Calculated properties

formula, case, theory, remark, mean d_S-Cu at the adsorbate-surface interface [Å], mean Bader charge of the largest adsorbed fragment of a molecule [e], "inhibitor-induced change in the dipole moment of the cell, relative to the uninhibited surface, positive if its positive end points away from the surface [e Å]"
clean copper (111) surface, "full inhibitor layer of benzenethiol (bound by PhSH → C6H5S* + ½ H2), lateral cell area 1.48 nm², 5.4 molecules per square nanometre", r2SCAN+rVV10, the full layer is bonded otherwise than a lone molecule, 2.31, -0.42, 1.34